SrZn2F6 (space group P-31m, #162), (11-20) slab, film 5.3 angstroms in thickness
functional: r2SCAN
ionization energy: 8.26 eV